Relaxed structures from a DFT study of interstitial N at the 1/2⟨110⟩ edge dislocation in Ag (Fm-3m)

They can include metastable forms and reference structures, such as a clean host or a free molecule. Learned potentials proposed many of the starting structures, and made any amorphous part.

The defect in the dipole's cell (Ag744N), relaxed in PBEsol with the first 496 atoms held:
745
Lattice="44.7243 0 0 0.0742 28.0606 2.4825 0 0 9.93" pbc="T T T"
Ag 2.851 1.278 0.74
Ag 17.828 1.309 0.727
Ag 5.831 1.37 0.713
Ag 8.823 1.406 0.7
Ag 11.834 1.407 0.698
Ag 14.84 1.382 0.706
Ag 21.371 8.113 0.733
Ag 41.619 1.02 0.801
Ag 23.794 1.052 0.793
Ag 44.594 1.149 0.772
Ag 20.813 1.187 0.76
Ag 2.205 8.219 0.763
Ag 18.615 8.267 0.823
Ag 4.942 8.344 0.886
Ag 15.89 8.344 0.969
Ag 7.666 8.354 1.034
Ag 10.408 8.318 1.119
Ag 13.159 8.323 1.093
Ag 7.291 3.689 1.427
Ag 10.323 3.689 1.405
Ag 13.361 3.683 1.412
Ag 16.388 3.652 1.448
Ag 22.384 3.413 1.539
Ag 1.283 3.509 1.516
Ag 19.396 3.549 1.497
Ag 4.277 3.631 1.471
Ag 28.517 10.221 1.529
Ag 36.99 10.206 1.524
Ag 39.812 10.262 1.542
Ag 25.353 3.294 1.567
Ag 40.073 3.27 1.574
Ag 43.03 3.377 1.551
Ag 25.702 10.288 1.553
Ag 22.903 10.407 1.585
Ag 42.62 10.367 1.566
Ag 0.684 10.513 1.605
Ag 20.121 10.562 1.635
Ag 3.462 10.659 1.667
Ag 6.243 10.733 1.748
Ag 17.342 10.686 1.708
Ag 0.55 17.631 1.697
Ag 3.353 17.748 1.724
Ag 20.268 17.665 1.696
Ag 6.171 17.817 1.743
Ag 14.646 17.824 1.748
Ag 17.464 17.769 1.726
Ag 9.02 10.729 1.817
Ag 11.79 10.718 1.832
Ag 14.562 10.723 1.789
Ag 8.997 17.844 1.758
Ag 11.822 17.844 1.761
Ag 8.808 5.973 2.09
Ag 11.844 5.965 2.076
Ag 14.892 5.957 2.115
Ag 17.975 5.896 2.209
Ag 5.738 5.956 2.161
Ag 41.464 5.625 2.344
Ag 23.972 5.651 2.331
Ag 44.409 5.737 2.311
Ag 21.005 5.773 2.288
Ag 2.676 5.865 2.253
Ag 29.819 5.511 2.363
Ag 32.726 5.492 2.366
Ag 35.631 5.503 2.367
Ag 38.542 5.545 2.361
Ag 26.904 5.562 2.354
Ag 24.356 12.707 2.422
Ag 41.173 12.672 2.41
Ag 43.964 12.809 2.443
Ag 7.437 27.154 2.445
Ag 10.408 27.176 2.444
Ag 13.383 27.163 2.445
Ag 21.567 12.853 2.458
Ag 2.026 12.96 2.481
Ag 18.78 12.996 2.5
Ag 4.818 13.067 2.527
Ag 43.249 26.849 2.509
Ag 22.306 26.885 2.501
Ag 1.503 26.981 2.479
Ag 19.326 27.015 2.471
Ag 4.472 27.089 2.455
Ag 16.354 27.112 2.452
Ag 7.614 13.105 2.576
Ag 10.404 13.104 2.605
Ag 13.193 13.098 2.594
Ag 15.985 13.076 2.55
Ag 1.839 20.052 2.575
Ag 4.688 20.14 2.578
Ag 18.983 20.08 2.573
Ag 7.549 20.188 2.581
Ag 10.413 20.203 2.584
Ag 13.275 20.193 2.583
Ag 16.134 20.155 2.579
Ag 1.36 1.215 3.238
Ag 4.34 1.331 3.207
Ag 19.32 1.252 3.226
Ag 7.325 1.394 3.187
Ag 10.328 1.41 3.181
Ag 13.339 1.399 3.183
Ag 16.335 1.353 3.197
Ag 31.307 7.837 3.17
Ag 34.17 7.833 3.171
Ag 25.595 7.933 3.179
Ag 28.447 7.867 3.174
Ag 37.033 7.854 3.174
Ag 39.893 7.911 3.177
Ag 22.768 8.042 3.195
Ag 42.737 8.008 3.181
Ag 0.821 8.142 3.21
Ag 22.304 1.118 3.26
Ag 43.105 1.082 3.269
Ag 19.987 8.192 3.252
Ag 3.578 8.291 3.299
Ag 0.601 15.26 3.319
Ag 20.211 15.298 3.324
Ag 17.251 8.322 3.375
Ag 6.304 8.363 3.445
Ag 3.395 15.386 3.351
Ag 17.415 15.407 3.36
Ag 6.198 15.457 3.383
Ag 9.004 15.478 3.409
Ag 11.808 15.476 3.415
Ag 14.612 15.46 3.395
Ag 0.195 22.325 3.434
Ag 3.134 22.431 3.405
Ag 20.63 22.358 3.43
Ag 6.052 22.502 3.391
Ag 8.961 22.537 3.387
Ag 11.866 22.54 3.388
Ag 14.774 22.515 3.392
Ag 17.692 22.455 3.404
Ag 14.527 8.338 3.522
Ag 9.034 8.334 3.572
Ag 11.785 8.315 3.603
Ag 5.781 3.67 3.93
Ag 8.806 3.692 3.894
Ag 11.843 3.686 3.887
Ag 14.876 3.675 3.91
Ag 23.871 3.349 4.037
Ag 41.549 3.32 4.047
Ag 44.516 3.442 4.017
Ag 20.892 3.481 4.002
Ag 2.778 3.575 3.977
Ag 17.894 3.609 3.955
Ag 27.108 10.249 4.022
Ag 38.402 10.228 4.015
Ag 24.3 10.341 4.05
Ag 41.218 10.309 4.035
Ag 26.83 3.249 4.058
Ag 38.599 3.23 4.064
Ag 44.016 10.436 4.065
Ag 21.511 10.482 4.09
Ag 2.073 10.59 4.115
Ag 18.733 10.634 4.151
Ag 4.852 10.708 4.189
Ag 15.952 10.715 4.233
Ag 21.663 17.594 4.159
Ag 43.88 17.557 4.16
Ag 1.949 17.695 4.195
Ag 18.868 17.723 4.195
Ag 4.76 17.789 4.216
Ag 7.584 17.835 4.234
Ag 10.41 17.846 4.244
Ag 13.234 17.837 4.239
Ag 16.056 17.802 4.22
Ag 1.575 24.684 4.197
Ag 19.252 24.716 4.192
Ag 4.529 24.784 4.176
Ag 7.472 24.844 4.168
Ag 16.298 24.805 4.175
Ag 10.412 24.866 4.168
Ag 13.353 24.854 4.169
Ag 7.633 10.738 4.27
Ag 10.406 10.721 4.314
Ag 13.175 10.72 4.3
Ag 16.433 5.937 4.64
Ag 7.278 5.972 4.6
Ag 10.327 5.968 4.559
Ag 13.363 5.963 4.571
Ag 19.499 5.839 4.736
Ag 4.199 5.92 4.693
Ag 28.363 5.532 4.842
Ag 31.273 5.498 4.847
Ag 34.178 5.494 4.849
Ag 37.086 5.52 4.848
Ag 25.441 5.602 4.827
Ag 40.001 5.581 4.837
Ag 22.495 5.708 4.795
Ag 42.932 5.678 4.812
Ag 1.173 5.801 4.769
Ag 42.57 12.736 4.909
Ag 22.96 12.776 4.922
Ag 0.633 12.886 4.944
Ag 2.988 27.04 4.948
Ag 5.954 27.127 4.931
Ag 14.869 27.143 4.93
Ag 17.839 27.069 4.942
Ag 8.922 27.17 4.926
Ag 11.896 27.174 4.927
Ag 20.174 12.93 4.96
Ag 3.421 13.022 4.986
Ag 17.383 13.045 5.007
Ag 6.216 13.094 5.035
Ag 20.397 20.026 5.048
Ag 44.739 26.916 4.976
Ag 20.815 26.952 4.968
Ag 9.01 13.107 5.078
Ag 11.798 13.101 5.087
Ag 14.588 13.092 5.058
Ag 0.425 19.994 5.052
Ag 3.261 20.101 5.06
Ag 17.561 20.123 5.059
Ag 6.118 20.168 5.062
Ag 8.981 20.199 5.065
Ag 11.844 20.201 5.067
Ag 14.705 20.178 5.064
Ag 44.594 1.149 5.736
Ag 20.813 1.187 5.725
Ag 2.851 1.278 5.705
Ag 17.828 1.309 5.692
Ag 5.831 1.37 5.678
Ag 8.823 1.406 5.665
Ag 11.834 1.407 5.663
Ag 14.84 1.382 5.671
Ag 29.877 7.848 5.654
Ag 32.739 7.832 5.652
Ag 35.602 7.84 5.655
Ag 27.019 7.895 5.659
Ag 38.464 7.878 5.658
Ag 24.177 7.982 5.667
Ag 41.318 7.954 5.66
Ag 21.371 8.113 5.698
Ag 44.147 8.07 5.673
Ag 2.206 8.219 5.728
Ag 41.619 1.02 5.766
Ag 23.794 1.052 5.758
Ag 18.615 8.267 5.788
Ag 21.605 15.224 5.789
Ag 43.932 15.184 5.784
Ag 1.997 15.329 5.818
Ag 4.796 15.429 5.849
Ag 18.814 15.36 5.824
Ag 4.942 8.344 5.851
Ag 15.89 8.344 5.934
Ag 16.013 15.44 5.86
Ag 7.601 15.472 5.88
Ag 10.407 15.479 5.898
Ag 13.21 15.471 5.89
Ag 1.668 22.382 5.9
Ag 19.157 22.411 5.897
Ag 4.594 22.471 5.879
Ag 7.507 22.523 5.871
Ag 10.414 22.542 5.87
Ag 13.32 22.531 5.872
Ag 16.231 22.489 5.879
Ag 7.666 8.354 5.999
Ag 10.408 8.318 6.084
Ag 13.159 8.323 6.058
Ag 4.277 3.631 6.436
Ag 7.291 3.689 6.392
Ag 10.324 3.689 6.37
Ag 13.361 3.683 6.378
Ag 16.388 3.652 6.413
Ag 25.353 3.294 6.532
Ag 40.073 3.27 6.54
Ag 22.384 3.413 6.504
Ag 43.03 3.377 6.516
Ag 1.283 3.509 6.481
Ag 19.396 3.549 6.462
Ag 28.517 10.221 6.494
Ag 36.99 10.206 6.489
Ag 25.702 10.289 6.518
Ag 39.812 10.262 6.507
Ag 42.62 10.367 6.531
Ag 22.903 10.407 6.55
Ag 0.684 10.512 6.57
Ag 20.121 10.562 6.6
Ag 3.462 10.659 6.632
Ag 8.942 24.859 6.65
Ag 6.243 10.733 6.713
Ag 17.343 10.687 6.673
Ag 0.55 17.631 6.662
Ag 3.353 17.748 6.689
Ag 20.268 17.665 6.661
Ag 6.171 17.817 6.708
Ag 8.997 17.844 6.723
Ag 11.822 17.844 6.725
Ag 14.646 17.824 6.713
Ag 17.464 17.769 6.691
Ag 0.092 24.622 6.695
Ag 3.054 24.738 6.667
Ag 20.736 24.657 6.689
Ag 6.001 24.819 6.653
Ag 14.825 24.834 6.654
Ag 17.773 24.765 6.664
Ag 11.883 24.864 6.651
Ag 9.02 10.73 6.781
Ag 11.79 10.718 6.797
Ag 14.563 10.723 6.754
Ag 11.843 5.965 7.041
Ag 5.738 5.956 7.126
Ag 8.807 5.973 7.055
Ag 14.893 5.957 7.08
Ag 2.676 5.865 7.218
Ag 17.974 5.896 7.174
Ag 29.819 5.511 7.328
Ag 32.726 5.492 7.331
Ag 35.631 5.503 7.332
Ag 38.542 5.546 7.326
Ag 26.904 5.562 7.319
Ag 41.464 5.625 7.309
Ag 23.972 5.651 7.296
Ag 44.409 5.737 7.276
Ag 21.005 5.773 7.252
Ag 24.356 12.707 7.386
Ag 41.173 12.673 7.375
Ag 43.964 12.809 7.408
Ag 21.567 12.853 7.423
Ag 2.026 12.96 7.446
Ag 1.503 26.981 7.444
Ag 19.326 27.015 7.436
Ag 4.472 27.089 7.42
Ag 16.354 27.112 7.416
Ag 7.437 27.154 7.41
Ag 10.408 27.176 7.409
Ag 13.383 27.163 7.411
Ag 18.78 12.996 7.465
Ag 4.818 13.067 7.492
Ag 7.614 13.105 7.541
Ag 15.985 13.076 7.515
Ag 1.839 20.052 7.54
Ag 4.688 20.14 7.543
Ag 18.983 20.08 7.538
Ag 7.549 20.188 7.546
Ag 10.413 20.203 7.549
Ag 13.275 20.193 7.548
Ag 16.134 20.155 7.544
Ag 43.249 26.849 7.474
Ag 22.306 26.885 7.466
Ag 10.404 13.104 7.57
Ag 13.192 13.098 7.559
Ag 10.327 1.41 8.146
Ag 13.339 1.398 8.148
Ag 31.307 7.837 8.135
Ag 34.17 7.833 8.136
Ag 25.595 7.933 8.144
Ag 28.447 7.867 8.139
Ag 37.033 7.854 8.139
Ag 39.893 7.911 8.141
Ag 42.737 8.008 8.146
Ag 22.304 1.118 8.225
Ag 43.105 1.082 8.234
Ag 1.36 1.215 8.203
Ag 4.34 1.331 8.172
Ag 19.32 1.252 8.191
Ag 7.325 1.394 8.152
Ag 16.335 1.353 8.162
Ag 22.768 8.043 8.16
Ag 0.821 8.142 8.175
Ag 19.987 8.192 8.217
Ag 3.578 8.291 8.264
Ag 17.251 8.322 8.34
Ag 0.601 15.26 8.284
Ag 20.211 15.298 8.289
Ag 3.395 15.386 8.316
Ag 17.414 15.407 8.325
Ag 6.198 15.457 8.348
Ag 6.304 8.363 8.41
Ag 9.004 15.478 8.374
Ag 11.808 15.476 8.38
Ag 14.612 15.46 8.36
Ag 0.196 22.325 8.399
Ag 3.134 22.43 8.37
Ag 20.63 22.358 8.395
Ag 6.052 22.502 8.356
Ag 8.961 22.537 8.352
Ag 11.866 22.54 8.353
Ag 14.774 22.515 8.357
Ag 17.692 22.455 8.369
Ag 9.034 8.333 8.537
Ag 14.527 8.338 8.487
Ag 11.785 8.315 8.568
Ag 2.778 3.575 8.942
Ag 17.894 3.609 8.92
Ag 5.782 3.67 8.895
Ag 8.805 3.692 8.86
Ag 11.843 3.686 8.852
Ag 14.877 3.675 8.874
Ag 26.83 3.249 9.023
Ag 38.599 3.23 9.029
Ag 23.871 3.349 9.002
Ag 41.55 3.319 9.012
Ag 44.516 3.442 8.982
Ag 20.893 3.481 8.967
Ag 27.108 10.249 8.987
Ag 38.402 10.228 8.98
Ag 24.3 10.341 9.015
Ag 41.218 10.309 9
Ag 44.016 10.436 9.03
Ag 21.51 10.483 9.055
Ag 2.073 10.59 9.08
Ag 18.732 10.634 9.116
Ag 21.663 17.594 9.123
Ag 43.88 17.557 9.124
Ag 4.529 24.783 9.141
Ag 7.472 24.844 9.133
Ag 16.298 24.805 9.14
Ag 10.413 24.866 9.133
Ag 13.353 24.854 9.134
Ag 4.852 10.708 9.154
Ag 7.633 10.737 9.235
Ag 15.952 10.715 9.198
Ag 1.949 17.695 9.159
Ag 18.868 17.723 9.159
Ag 4.761 17.789 9.18
Ag 7.584 17.835 9.198
Ag 10.41 17.847 9.208
Ag 13.234 17.837 9.203
Ag 16.056 17.802 9.184
Ag 1.575 24.684 9.162
Ag 19.252 24.716 9.157
Ag 10.405 10.721 9.279
Ag 13.175 10.721 9.265
Ag 10.328 5.968 9.524
Ag 13.363 5.963 9.535
Ag 16.434 5.937 9.606
Ag 7.278 5.973 9.566
Ag 1.173 5.801 9.734
Ag 19.5 5.839 9.701
Ag 4.199 5.92 9.658
Ag 28.363 5.532 9.807
Ag 31.273 5.498 9.812
Ag 34.178 5.494 9.814
Ag 37.086 5.52 9.813
Ag 25.441 5.602 9.792
Ag 40.001 5.581 9.802
Ag 22.495 5.708 9.76
Ag 42.932 5.678 9.777
Ag 42.57 12.736 9.874
Ag 22.961 12.776 9.887
Ag 0.633 12.886 9.909
Ag 20.174 12.93 9.925
Ag 44.739 26.916 9.94
Ag 2.988 27.04 9.912
Ag 20.815 26.952 9.932
Ag 5.954 27.127 9.895
Ag 14.869 27.143 9.894
Ag 17.839 27.069 9.906
Ag 8.921 27.17 9.89
Ag 11.896 27.174 9.892
Ag 3.421 13.022 9.951
Ag 17.383 13.045 9.972
Ag 6.216 13.094 10
Ag 9.01 13.106 10.043
Ag 14.588 13.092 10.023
Ag 0.425 19.994 10.016
Ag 20.397 20.026 10.012
Ag 3.261 20.101 10.024
Ag 17.561 20.123 10.023
Ag 6.118 20.168 10.026
Ag 8.981 20.199 10.029
Ag 11.844 20.201 10.031
Ag 14.705 20.178 10.028
Ag 11.798 13.101 10.052
Ag 29.877 7.848 10.619
Ag 32.739 7.832 10.617
Ag 35.602 7.84 10.62
Ag 27.019 7.895 10.624
Ag 38.464 7.878 10.623
Ag 24.177 7.982 10.632
Ag 41.318 7.954 10.625
Ag 44.147 8.07 10.638
Ag 43.932 15.184 10.748
Ag 21.605 15.224 10.753
Ag 1.997 15.329 10.782
Ag 4.796 15.429 10.813
Ag 16.014 15.439 10.824
Ag 18.814 15.36 10.788
Ag 7.601 15.472 10.844
Ag 4.595 22.471 10.843
Ag 7.507 22.523 10.835
Ag 10.414 22.542 10.834
Ag 13.32 22.531 10.836
Ag 16.231 22.489 10.843
Ag 10.406 15.479 10.862
Ag 13.21 15.471 10.854
Ag 1.668 22.382 10.864
Ag 19.158 22.411 10.861
Ag 3.054 24.739 11.631
Ag 6.002 24.819 11.617
Ag 14.825 24.834 11.618
Ag 17.773 24.765 11.628
Ag 8.943 24.859 11.614
Ag 11.883 24.864 11.615
Ag 0.092 24.622 11.659
Ag 20.736 24.657 11.653
Ag 26.77 0.946 0.812
Ag 29.74 0.881 0.817
Ag 32.713 0.854 0.819
Ag 35.683 0.871 0.82
Ag 38.65 0.925 0.817
Ag 31.34 10.189 1.515
Ag 34.165 10.184 1.514
Ag 28.307 3.216 1.579
Ag 31.249 3.176 1.581
Ag 34.187 3.171 1.583
Ag 37.126 3.201 1.583
Ag 39.716 17.344 1.584
Ag 25.828 17.372 1.586
Ag 23.052 17.515 1.651
Ag 42.492 17.478 1.651
Ag 30.016 19.692 2.201
Ag 32.774 19.706 2.154
Ag 35.532 19.682 2.2
Ag 32.762 12.55 2.339
Ag 27.153 12.609 2.386
Ag 29.957 12.563 2.354
Ag 35.567 12.553 2.35
Ag 38.373 12.587 2.379
Ag 27.294 19.694 2.354
Ag 38.255 19.671 2.352
Ag 24.566 19.807 2.483
Ag 40.982 19.775 2.484
Ag 28.275 26.667 2.549
Ag 40.275 26.731 2.542
Ag 25.285 26.759 2.536
Ag 43.749 19.924 2.555
Ag 21.798 19.959 2.551
Ag 31.275 26.627 2.555
Ag 34.291 26.621 2.555
Ag 37.289 26.651 2.552
Ag 28.579 14.945 3.192
Ag 31.371 14.914 3.159
Ag 34.165 14.91 3.158
Ag 36.958 14.929 3.189
Ag 25.784 15.009 3.242
Ag 39.754 14.98 3.237
Ag 28.253 0.913 3.3
Ag 31.229 0.865 3.298
Ag 34.196 0.86 3.3
Ag 37.169 0.898 3.304
Ag 25.283 0.995 3.286
Ag 40.134 0.969 3.293
Ag 22.997 15.145 3.287
Ag 42.542 15.106 3.282
Ag 23.596 22.231 3.478
Ag 41.954 22.197 3.483
Ag 26.622 22.115 3.557
Ag 29.672 22.074 3.606
Ag 32.78 22.131 3.556
Ag 35.88 22.061 3.609
Ag 38.928 22.09 3.561
Ag 32.772 17.272 3.929
Ag 29.927 10.2 4.002
Ag 32.752 10.183 3.993
Ag 35.579 10.19 3.999
Ag 27.211 17.325 4.028
Ag 29.988 17.296 3.954
Ag 35.556 17.285 3.953
Ag 38.333 17.302 4.026
Ag 29.78 3.19 4.065
Ag 32.718 3.167 4.067
Ag 35.655 3.181 4.068
Ag 24.438 17.437 4.105
Ag 41.107 17.403 4.104
Ag 22.221 24.592 4.224
Ag 43.332 24.557 4.23
Ag 34.333 24.349 4.325
Ag 28.209 24.375 4.302
Ag 31.227 24.354 4.323
Ag 37.348 24.357 4.304
Ag 40.349 24.431 4.272
Ag 25.207 24.46 4.268
Ag 31.347 19.626 4.629
Ag 34.204 19.625 4.629
Ag 31.359 12.545 4.828
Ag 34.165 12.54 4.827
Ag 36.971 12.564 4.846
Ag 28.641 19.687 4.765
Ag 36.909 19.67 4.764
Ag 28.554 12.579 4.851
Ag 39.774 12.623 4.878
Ag 25.754 12.651 4.887
Ag 25.927 19.738 4.908
Ag 39.623 19.709 4.907
Ag 23.187 19.886 5.009
Ag 42.361 19.85 5.011
Ag 32.783 26.612 5.036
Ag 35.8 26.64 5.041
Ag 26.779 26.708 5.028
Ag 29.764 26.65 5.039
Ag 38.783 26.685 5.033
Ag 23.795 26.819 5.001
Ag 41.762 26.786 5.008
N 32.775 21.067 5.482
Ag 32.768 14.903 5.637
Ag 29.975 14.921 5.655
Ag 35.561 14.912 5.652
Ag 38.354 14.949 5.695
Ag 27.183 14.971 5.7
Ag 41.147 15.038 5.743
Ag 24.391 15.073 5.749
Ag 29.745 0.878 5.783
Ag 32.713 0.852 5.784
Ag 35.679 0.868 5.786
Ag 38.655 0.933 5.786
Ag 26.764 0.953 5.78
Ag 22.106 22.297 5.933
Ag 43.444 22.261 5.937
Ag 40.449 22.14 6.001
Ag 25.101 22.17 5.997
Ag 28.133 22.098 6.081
Ag 37.419 22.078 6.084
Ag 31.035 22.134 6.179
Ag 34.517 22.129 6.182
Ag 31.381 17.275 6.42
Ag 34.162 17.271 6.419
Ag 28.308 3.215 6.544
Ag 31.25 3.173 6.548
Ag 34.186 3.169 6.549
Ag 37.124 3.201 6.548
Ag 31.339 10.187 6.48
Ag 34.165 10.182 6.479
Ag 28.608 17.306 6.471
Ag 36.935 17.29 6.469
Ag 39.715 17.346 6.549
Ag 25.829 17.374 6.551
Ag 23.053 17.515 6.617
Ag 42.491 17.479 6.618
Ag 23.707 24.525 6.727
Ag 41.847 24.492 6.733
Ag 32.779 24.321 6.797
Ag 26.689 24.42 6.774
Ag 29.673 24.393 6.821
Ag 35.887 24.382 6.823
Ag 38.868 24.396 6.778
Ag 32.773 19.632 7.196
Ag 30.016 19.676 7.197
Ag 35.532 19.666 7.195
Ag 32.761 12.543 7.308
Ag 29.958 12.561 7.322
Ag 35.566 12.55 7.318
Ag 38.373 12.587 7.344
Ag 27.295 19.701 7.318
Ag 38.253 19.679 7.317
Ag 27.154 12.609 7.351
Ag 24.567 19.809 7.45
Ag 40.981 19.776 7.451
Ag 43.748 19.924 7.52
Ag 21.8 19.959 7.516
Ag 31.28 26.623 7.512
Ag 34.286 26.617 7.514
Ag 28.256 26.687 7.528
Ag 37.308 26.67 7.531
Ag 40.28 26.737 7.506
Ag 25.279 26.765 7.501
Ag 31.374 14.919 8.127
Ag 34.162 14.914 8.125
Ag 28.582 14.943 8.159
Ag 36.955 14.927 8.155
Ag 25.786 15.012 8.207
Ag 39.751 14.984 8.202
Ag 42.54 15.107 8.247
Ag 28.257 0.906 8.262
Ag 31.228 0.861 8.266
Ag 34.197 0.856 8.267
Ag 37.165 0.891 8.265
Ag 25.279 0.998 8.255
Ag 40.138 0.972 8.261
Ag 22.997 15.145 8.252
Ag 23.594 22.232 8.443
Ag 41.956 22.198 8.448
Ag 26.619 22.122 8.526
Ag 38.933 22.097 8.529
Ag 29.67 22.072 8.634
Ag 32.777 22.058 8.627
Ag 35.885 22.06 8.636
Ag 30 17.3 8.925
Ag 32.771 17.31 8.897
Ag 35.543 17.29 8.922
Ag 29.779 3.189 9.028
Ag 32.718 3.167 9.03
Ag 35.656 3.18 9.031
Ag 29.928 10.201 8.969
Ag 32.752 10.184 8.961
Ag 35.578 10.191 8.966
Ag 27.218 17.328 8.991
Ag 38.325 17.305 8.989
Ag 24.441 17.438 9.069
Ag 41.103 17.405 9.069
Ag 40.355 24.435 9.239
Ag 25.201 24.464 9.234
Ag 22.22 24.592 9.19
Ag 43.333 24.557 9.196
Ag 31.253 24.338 9.266
Ag 34.308 24.332 9.266
Ag 28.194 24.382 9.285
Ag 37.365 24.365 9.288
Ag 31.392 19.706 9.636
Ag 34.156 19.7 9.634
Ag 28.654 19.677 9.727
Ag 36.895 19.661 9.725
Ag 34.163 12.549 9.793
Ag 28.556 12.582 9.818
Ag 31.36 12.554 9.795
Ag 36.969 12.566 9.812
Ag 39.775 12.62 9.841
Ag 25.752 12.648 9.85
Ag 25.934 19.739 9.872
Ag 39.614 19.711 9.872
Ag 23.19 19.886 9.973
Ag 42.358 19.851 9.975
Ag 29.778 26.636 9.998
Ag 32.783 26.612 10.002
Ag 35.787 26.625 10
Ag 26.77 26.714 9.999
Ag 38.792 26.692 10.003
Ag 23.792 26.821 9.968
Ag 41.765 26.788 9.975
Ag 29.979 14.934 10.62
Ag 32.768 14.931 10.599
Ag 35.557 14.924 10.617
Ag 38.356 14.943 10.659
Ag 27.18 14.966 10.664
Ag 41.147 15.038 10.708
Ag 24.39 15.072 10.713
Ag 22.106 22.296 10.898
Ag 43.445 22.261 10.902
Ag 40.449 22.138 10.966
Ag 25.101 22.169 10.961
Ag 28.153 22.084 11.053
Ag 31.239 22.072 11.086
Ag 34.318 22.066 11.085
Ag 37.399 22.065 11.056
Ag 28.604 17.302 11.433
Ag 31.384 17.304 11.392
Ag 34.159 17.298 11.391
Ag 36.939 17.285 11.431
Ag 26.701 24.408 11.74
Ag 38.856 24.385 11.744
Ag 23.71 24.524 11.693
Ag 41.844 24.491 11.699
Ag 32.781 24.347 11.759
Ag 35.828 24.34 11.756
Ag 29.732 24.352 11.755
